Crystal; Case; Method; Remark; Transition level below conduction band (+2/0) [eV]; Transition level above valence band (+2/0) [eV]
self-trapped-hole peroxide state (q = +2) in amorphous InGaZnO4 quenched at 270 K/ps; residing within a few Å of oxygen at the upper edge of the valence band, initially bound to zinc at 1.94, 1.99 and 2.00 Å and to indium at 2.22 Å; HSE06; "a learned potential made the glass; not checked against measurements, and a related check on crystals missed; one site in one model"; 1.73; 0.88